DFT results

Calculations on CaCd₂Rb₂Te₄ (#12) with r2SCAN yield a mean distance from the Rb site to its 10 nearest neighbours of 3.927 Å.